Simulation summary

crystal	space group	functional	calculated bandgap [eV]
AgHg2LaBi2	P-3m1	HSE12s	0.00